{"compound": "β-copper(II) orthovanadate", "method": "HSEsol", "remark": "not the ground state", "computed energy separation between the highest filled and lowest empty states [eV]": 2.522, "maximum site-projected spin moment [μ_B]": 0.755}